| Compound | Space group | System | Theory | Remark | Result |
|---|---|---|---|---|---|
| SrMgZn2 | R3m, No. 160 | - | SevenNet-l3i5 (machine-learned potential) | - | lowest zone-center optical phonon frequency (negative if imaginary) 56.54 cm-1 |
| V2WIn | P4/mmm, No. 123 | - | HSE06 | - | stiffness matrix element C44 112.2 GPa; Poisson's ratio (Voigt–Reuss–Hill average) 0.275; longitudinal sound speed in the polycrystalline material 5.062 km s⁻¹; shear sound speed (polycrystalline) 2.818 km s⁻¹; elastic Debye temperature θ_D 372.7 K |
| PdAu2Sn4 | R-3m, No. 166 | +1% uniaxial deformation along [0001] | PET-MAD-S 1.6 (machine-learned potential) | without LO-TO splitting | maximum zone-center phonon frequency (no LO-TO splitting) 171 cm-1 |
| WSTe | P-3m1 | - | HSE06+D3(BJ) | - | calculated band-gap energy 0.8 eV |
| TaCrC | P3m1, No. 156 | - | RPA@PBEsol | doubtful: it includes the strain energy of another functional's geometry | formation energy per atom -0.3 eV per atom |
| WRh2Ni | I4/mmm, No. 139 | - | PET-OMat-S (machine-learned potential) | - | stiffness matrix element C44 156.2 GPa; Poisson's ratio (Voigt–Reuss–Hill average) 0.300; longitudinal sound speed in the polycrystalline material 5.659 km s⁻¹; shear sound speed (polycrystalline) 3.025 km s⁻¹; elastic Debye temperature θ_D 420.7 K |
| Zn4Si | I4/m, No. 87 | lattice fixed to that of Al4Si | HISS | - | calculated band-gap energy 0.0 eV |
| Rb3BrI2 | P-3m1, No. 164 | - | N12 | - | calculated band-gap energy 3.8 eV |
| Ru2Ag | P-6m2, No. 187 | - | rSCAN | doubtful: it includes the strain energy of another functional's geometry | formation energy per atom 0.3 eV per atom |
| BeZnS2 | Pmc21 | - | GLLB-SC | doubtful | electron effective mass 0.40 m₀ |
| MgCdPt2In2 | P-4m2, No. 115 | -1% (001) biaxial strain | rMS-RPBEl | - | density of states within about 0.2 eV of the Fermi energy 0.406 states/eV per atom |
| CsTlTiCl5Br | Imm2, No. 44 | - | HSE06 | - | V/N 32 Å^3/atom |